DFT results

crystal & symmetry & system & method & remark & surface energy [J/m2] \\
\hline
GaAl2Bi3 & Imm2 & (010) surface, 20.2 Å film & PBEsol & - & 0.50 \\
(100)-oriented NbAsP surface & C2/m & 16.1 Å slab & PET-OMat-S+D3(BJ) (machine-learned potential) & - & 1.80 \\
(11-20)-oriented CuPt-ordered Ga2AsSb surface & R3m & 4.2 Å slab & revPBE & doubtful: it includes the strain energy of another functional's geometry & 0.29 \\
(10-10)-oriented wurtzite BP surface & P63mc & 5.5 Å slab & PET-OMAD-S (machine-learned potential) & - & 1.69 \\
(010)-oriented MnP-type NiGe surface & - & 6.9 Å slab & PBEsol & - & 1.72 \\
(11-20)-oriented InGaSbAs surface & P3m1 & 4.2 Å slab & MACE-MPA-0 (machine-learned potential) & - & 0.29 \\
TiSiO4 & Pmn21 & (010) surface, 9.0 Å film & rigid-ion Morse (force field) & - & 1.90 \\
(100)-oriented C54 TiSi2 surface & - & 3.6 Å slab & LDA & doubtful: it includes the strain energy of another functional's geometry & 2.28 \\